First-principles data

A Zn atom (bonded to 5 O; to 4 O without the defect; 3.48 Å from the defect) at an O vacancy (charge +2; the missing O was bonded to 1 Ga and 2 Zn; nearest metals Zn at 2.1 Å, Zn at 3.1 Å, Zn at 3.3 Å, Zn at 3.4 Å and In at 3.4 Å) in amorphous InGaZnO4 of low density (5.24 g/cm³) was studied in HSE06 on r2SCAN geometries (remark: such values missed their lab check; a learned potential made the glass; includes a lasting rearrangement of the glass), where its ⁶⁷Zn NQCC (C_Q) equals -14.0 MHz.